DFT results

crystal & symmetry & system & method & remark & result \\
\hline
CH$_{2}$NH$_{2}$_ads → CH$_{2}$_ads + NH$_{2}$_ads on Mo$_{2}$N(001) (β phase, Mo/N surface termination) & - & - & rev-vdW-DF2 & not checked against measurements; the program warned about an electronic state & energy change of the surface reaction, each species adsorbed on its own -0.57 eV \\
NiAl(100) slab containing one Al_Ni antisite defect 4.3 Å from its Al-terminated surface & - & - & rev-vdW-DF2 & this method missed its lab check on pure metals; the clean slab may be magnetic & energy to replace one nickel atom with aluminum, using solid aluminum and ferromagnetic solid nickel as reservoirs 1.76 eV \\
amorphous HfO$_{2}$ with 6.7 OH/nm² & - & reaction O-H* + Ru(EtCp)2 → O-Ru(EtCp)* + EtCpH (Ru(EtCp)2 = bis(ethylcyclopentadienyl)ruthenium), lateral cell area: 1.19 nm² & r2SCAN+rVV10 & one patch of a glass that a learned potential made & zero-point energy of the transition state less that of the separated reactants -0.01 eV \\
monoclinic ZrO2 & P21/c & Ti on Zr's site, charge +1, spin 1/2, about C1 symmetry, nucleus: Zr with 7 O at 2.04 to 2.26 Å, 2.26 Å from the atom with the most spin & DD-PBE0 on HSE06 geometries & hardly checked against measurements for such a metal; a lower, rearranged state exists; the isotropic part is numerically unsure by about 3 MHz; the isotropic part lacks core polarization & ⁹¹Zr Fermi contact term A$_{iso}$ 7.93 MHz \\
amorphous Al2O3 with 7.2 OH per nm² & - & bis(tert-butylimido)bis(dimethylamido)molybdenum adsorbed on a full inhibitor layer of aniline (bound by aniline + OH* → C6H6N* + H2O; 4.5 per nm²), less one molecule per cell,, 1.11 nm² cell & ωB97M-V//r2SCAN+rVV10 & not checked against measurements; crowded by its periodic images; one patch of a glass that a learned potential made; the slab has a lower form & adsorption energy for molecular (undissociated) adsorption, negative if favourable -0.97 eV \\
HfZrO$_{4}$ & Pc, No. 7 & C–C defect pair ($\mathrm{C_{O}}$–$\mathrm{C_{O}}$), orthorhombic (polar), alternately stacked (001) planes of Hf and Zr, defect charge +2, first site: O–Hf 2.04–2.13 Å (×2) and O–Zr 2.17 Å (×1), second site: O–Hf 2.04–2.14 Å (×2) and O–Zr 2.17 Å (×1) & r2SCAN & leaves out electrons in basins with no nucleus & q$_{Bader}$(O) for one atom 3.6 Å from the defect center -1.32 e; q$_{Bader}$(Hf) for one atom 3.6 Å from the defect center 2.63 e; q$_{Bader}$(O) for one atom 3.7 Å from the defect center -1.31 e; mean Bader charge per atom for 2 O atoms lying 3.9 Å from the defect center -1.32 e; q$_{Bader}$(O) for one atom 4.6 Å from the defect center -1.32 e; q$_{Bader}$(O) for one atom 5.2 Å from the defect center -1.33 e \\
amorphous Si3N4 with 4.3 NH2 and 4.3 NH per nm² & - & reaction RuO4 → RuO4* (in which the surface's Si-N bond parts) at a full inhibitor layer of octylphosphonic acid (bound by OctPO3H2 + NH2* → PC8H18O3* + NH3; 4.3 per nm²), 1.16 nm² cell, gas at 10 Pa & transition-state theory on rev-vdW-DF2//r2SCAN+rVV10 & not checked against measurements; from a constrained structure, not a true saddle; its edge-sharing tetrahedra may be unusually reactive; one patch of a glass that a learned potential made; the final products' energy is unknown; the slab has a lower form; with estimated vibrations & log10 of the site-normalized net reaction rate in s⁻¹ at 150 °C, with competing channels neglected -60.8; log10 of the site-normalized net reaction rate in s⁻¹ at 250 °C, with competing channels neglected -49.0; log10 of the site-normalized net reaction rate in s⁻¹ at 350 °C, with competing channels neglected -41.0 \\
diamond cubic Si & Fd$\bar{3}$m, No. 227 & Al–Ga defect pair ($\mathrm{Al_{Si}}$–$\mathrm{Ga_{Si}}$), charge -1, spin 1/2, about C3v symmetry, nucleus: Al with 3 Si at 2.41 Å and 1 Ga at 2.60 Å, part of the defect, 2.6 Å from the atom with the most spin & HSE06 & the isotropic part lacks core polarization & smallest-magnitude principal value of the ²⁷Al hyperfine tensor 22.2 MHz; intermediate-magnitude principal value of the ²⁷Al hyperfine tensor 22.2 MHz; principal ²⁷Al hyperfine coupling of largest magnitude 115 MHz \\